[r2SCAN with HSE06 band edges] TiFeRuSi (space group F-43m), As on Si's site, in the growth that favours it most: formation energy (charge +1, Fermi level at VBM) = 0.96 eV, formation energy (charge 0, Fermi level at VBM) = 2.33 eV
[HSE06] monoclinic Cl9 Nd7 S6 (space group #13), (100)-oriented surface, terminated by half a plane of Cl, with Cl and Nd beneath, from the bulk band edges (remark: 4f levels left out): E_vac − E_VBM = 5.8 eV